Q: What does r2SCAN give for a neutral hydrogen interstitial defect in ZnBeTe$_2$ [P$\bar{4}$m2] (supercell of 32 atoms)?
A: The total magnetic moment per cell is 1 Bohr magnetons and the largest atomic spin magnetic moment is 0.152 Bohr magnetons.

Q: What does PBEsol give for FeCa$_3$O [Pm$\bar{3}$m]?
A: The elastic constant C$_{44}$ is 34.19 GPa, the largest atomic spin magnetic moment is 2.703 Bohr magnetons, the isotropic Poisson ratio (VRH) is 0.258, the isotropic aggregate V$_P$ is 5.370 km/s, the aggregate shear-wave velocity V$_S$ is 3.065 km/s and the Debye temperature from elastic constants is 366.9 K.

Q: What does r2SCAN-L give for AlIr$_2$NbCa [F222]?
A: The N(E) within ~0.4 eV of E$_F$ is 0.728 states/eV per atom.

Task: estimate the vdW-DF result for AuTiZr$_2$ [P4/mmm].
Answer: theoretical E$_g$ 0.0 eV

Task: estimate the TM result for the (11-20) surface of Cs2PtF6 [P-3m1] (9.3 Å film).
Answer: ionization potential (IP) 6.0 eV

Task: estimate the AM05 result for Pd$_2$Li [Fd$\bar{3}$m].
Answer: N(E) within ~0.4 eV of E$_F$ 0.464 states/eV per atom

Q: What does HISS+SOC give for the (11$\bar{2}$0) surface plane of WAlLaO$_6$ [P312] (7.6 Å thick film) (remark: doubtful: it includes the strain energy of another functional's geometry)?
A: The E$_{surf}$ is 1.4 J/m².

Q: What does PBEsol give for a neutral germanium-on-palladium antisite defect in Ga$_3$PdCa$_3$Ge$_2$ [P31m] (54-atom supercell, elemental reference states)?
A: The ΔE$_f$ is 0.8 eV.

Q: What does HSE06 give for the v(Se)⁰ defect (next to 2 Cr and 1 Hf) in Cr3GaHfSe8 [R3m] (26-atom simulation cell, with respect to the elemental phases) (remark: doubtful: it includes the strain energy of another functional's geometry)?
A: The ΔE$_f$ is 2.6 eV.

Q: What does HSE06 give for a neutral nitrogen interstitial defect in Al$_{11}$RuY [P$\bar{1}$] (26-atom supercell, elemental reference states) (remark: doubtful: it includes the strain energy of another functional's geometry)?
A: The ΔE$_f$ is -1.8 eV.

Q: What does HSE06 give for the (001) surface plane of PbLa [I4$_1$/amd] (11.0 Å thick film) (remark: doubtful: it includes the strain energy of another functional's geometry)?
A: The E$_{surf}$ is 0.5 J/m².

Task: estimate the WC result for the (010) surface of ScAsTe [Pnma] (3.9 Å film).
Answer: work function φ 4.8 eV

Q: What does r2SCAN give for a neutral P vacancy (site 2 of 2) in KP2BiS6 [P21] (40-atom cell)?
A: The total magnetic moment per cell is 1 Bohr magnetons and the largest atomic spin magnetic moment is 0.454 Bohr magnetons.

Task: estimate the r2SCAN result for the (100) surface plane of Cu$_3$SrGe$_2$ [C2/m] (14.2 Å thick film).
Answer: E$_{surf}$ 1.1 J/m²

Q: What does PBEsol give for BiGaNi$_2$TiHf [Fdd2]?
A: The V/N is 17 Å3/atom.

Task: estimate the PBEsol result for the (010) surface of Mn2Co3Al [Cmmm] (11.9 Å film).
Answer: N(E) within ~0.2 eV of E$_F$ 0.766 states/eV per atom, near-E$_F$ spin polarization 24.19 % and largest atomic spin magnetic moment 3.007 Bohr magnetons